First-principles data

We ran r²SCAN+U (U by linear response) on AlMn2AgTe4 [C2] (element: Mn) and found that its E_g (r2SCAN+U, own U, V = 0) is 1.50 eV.